{"formula": "TiCoRhZn", "sg": "F-43m", "xc": "r²SCAN", "bulk modulus B_0 [GPa]": 182}
{"formula": "ScTi2Ni3", "sg": "P4/mmm", "xc": "r²SCAN", "bulk modulus B_0 [GPa]": 145}